adsorbate-free Ru(0001) surface, ordered monolayer of the phosphonic acid C10H6F17O3P (R-PO(OH)2 → RPO3H* + ½ H2, R = 1H,1H,2H,2H-perfluorodecyl), surface density 3.17 molecules per nm², 2 in each cell by rev-vdW-DF2 (remark: this kind of calculation missed its lab check; such tilts were far too large) -> average angle between the molecular tails and the surface normal 37.5 degrees
clean (110) facet of NiAl, ordered monolayer of the thiol C18H38S (R-SH → RS* + ½ H2, R = octadecyl), surface density 3.46 molecules per nm², 2 in each cell by rev-vdW-DF2 (remark: this kind of calculation missed its lab check; such tilts were far too large) -> average angle between the molecular tails and the surface normal 54 degrees
clean (10-10) facet of GaN, ordered monolayer of the sulfonic acid C12H26O3S (R-SO3H → RSO3* + H*, R = dodecyl, H* on a surface anion), surface density 2.43 molecules per nm², 2 in each cell by rev-vdW-DF2 (remark: this kind of calculation missed its lab check; such tilts were far too large) -> average angle between the molecular tails and the surface normal 63.5 degrees
bare Ta(110), ordered monolayer of the phosphonic acid C6H7O3P (R-PO(OH)2 → RPO3* + H2, R = phenyl), 3.72 molecules per nm², 2 per cell by rev-vdW-DF2 (remark: this kind of calculation missed its lab check; such tilts were far too large) -> average angle between the molecular tails and the surface normal 17 degrees
bare MgO(100), ordered monolayer of the phosphonic acid C8H19O3P (R-PO(OH)2 → RPO3H* + H*, R = octyl, H* on a surface anion), 4.55 molecules per nm², 2 per cell by rev-vdW-DF2 (remark: this kind of calculation missed its lab check; such tilts were far too large; protons moved, so the layer isn't quite the equation's product; the molecules pull a cation off the surface, and may etch it) -> average angle between the molecular tails and the surface normal 38 degrees
clean wz-ZnO(10-10) surface, ordered monolayer of the alcohol C4H10O (R-OH → RO* + H*, R = butyl, H* on a surface anion), surface density 3.98 molecules per nm², 2 in each cell by rev-vdW-DF2 (remark: this kind of calculation missed its lab check; such tilts were far too large; protons moved, so the layer isn't quite the equation's product) -> average angle between the molecular tails and the surface normal 58 degrees
bare (010) facet of the β polymorph of Ga₂O₃, ordered monolayer of the sulfonic acid C18H38O3S (R-SO3H → RSO3* + H*, R = octadecyl, H* on a surface anion), surface density 2.91 molecules per nm², 2 in each cell by rev-vdW-DF2 (remark: this kind of calculation missed its lab check; such tilts were far too large) -> average angle between the molecular tails and the surface normal 57.5 degrees
bare TiO₂(110) in the rutile structure, ordered monolayer of the amine C6H7N (R-NH2 → RNH2*, R = phenyl), surface density 3.49 molecules per nm², 2 in each cell by rev-vdW-DF2 (remark: this kind of calculation missed its lab check; sensitive to the slab's thickness; such tilts were far too large) -> average angle between the molecular tails and the surface normal 42.5 degrees
adsorbate-free Rh(111) surface, ordered monolayer of the carboxylic acid C7H6O2 (R-COOH → RCOO* + ½ H2, R = phenyl), surface density 4.02 molecules per nm², 2 in each cell by rev-vdW-DF2 (remark: this kind of calculation missed its lab check; such tilts were far too large) -> average angle between the molecular tails and the surface normal 11 degrees
adsorbate-free Au(111) surface, ordered monolayer of C6H6O (R-OH → RO* + ½ H2, R = phenyl), surface density 3.92 molecules per nm², 2 in each cell by rev-vdW-DF2 (remark: this kind of calculation missed its lab check; such tilts were far too large; without the herringbone reconstruction) -> average angle between the molecular tails and the surface normal 50 degrees
alpha-phase Al₂O₃ with a clean exposed (0001) plane, ordered monolayer of the carboxylic acid C12H25NO2 (R-COOH → RCOO* + H*, R = 11-aminoundecyl, H* on a surface anion), surface density 3.41 molecules per nm², 2 in each cell by rev-vdW-DF2 (remark: this kind of calculation missed its lab check; such tilts were far too large) -> average angle between the molecular tails and the surface normal 53 degrees